Compound & Symmetry & System & Functional & Result \\
\hline
AgCuNiSn & F-43m & - & PBE & cell parameter a 6.275 Å; density 9.376 g/cm³; average nearest-neighbor distance ⟨d_NN⟩ 2.717 Å; shortest nearest-neighbor distance 2.717 Å \\
triclinic WMo2AlN4 & #1 & S substituting for N (next to 1 Mo and 2 W), on 1 of 12 sublattice sites & PBE & cell parameter a 3.075 Å; b-axis lattice constant 5.595 Å; c-axis lattice parameter 6.485 Å; avg. dopant–NN distance (3 neighbors) 2.419 Å; volume change per atom -0.973 % \\
Cu2InAlO4 & P-3m1 & Ge substituting for Al, 1 in 4 & PBEsol & cell parameter a 3.105 Å; c-axis lattice parameter 11.56 Å; avg. dopant–NN distance (6 neighbors) 2.091 Å; volume change per atom 2.575 % \\
monoclinic TaSnS2Se2 & #6 & - & PBE+D3(BJ) & cell parameter a 5.809 Å; b-axis lattice constant 3.577 Å; c-axis lattice parameter 6.630 Å \\
layered hexagonal aluminum nitride & - & Ga substituting for Al, on 1 of 16 sublattice sites & PBEsol & cell parameter a 3.302 Å; c-axis lattice parameter 4.173 Å; avg. dopant–NN distance (5 neighbors) 2.018 Å; volume change per atom 0.861 % \\
cubic VGe3 & #223 & Si substituting for Ge, 4.17% Si doping & PBEsol & cell parameter a 5.005 Å; avg. dopant–NN distance (14 neighbors) 2.883 Å; volume change per atom -0.841 % \\
Co3Ni2Si10 & C2/m & Al substituting for Si (next to 2 Co and 2 Ni), 10% Al & PBE & cell parameter a 12.68 Å; b-axis lattice constant 3.819 Å; c-axis lattice parameter 9.352 Å; avg. dopant–NN distance (4 neighbors) 2.394 Å; volume change per atom 1.464 % \\
Pd2AuInSn & P3m1 & Cd substituting for Pd (next to 3 Au, 2 In, 3 Pd and 3 Sn), 1 in 12 & r2SCAN & cell parameter a 4.479 Å; c-axis lattice parameter 5.657 Å; avg. dopant–NN distance (11 neighbors) 2.913 Å; volume change per atom 1.744 % \\